r2SCAN+rVV10 gives the (110) surface of Ba3SrS4 (space group P4/mmm) (ending in Ba3SrS4 over Ba3SrS4) a change in distance of the outermost Ba atoms from the slab midplane on relaxation of 0.01 Å and a change in distance of the outermost Sr atoms from the slab midplane on relaxation of -0.30 Å. DFT (r2SCAN) gives the (11-1) surface of InF2 (space group C2/c) (ending in F over half a plane of In and F) a change in distance of the outermost F atoms from the slab midplane on relaxation of -0.02 Å.